Computed values

formula; symmetry; theory; ρ [g/cc]
C14H10Ag2N2O9; C2/c, No. 15; r2SCAN+rVV10; 2.54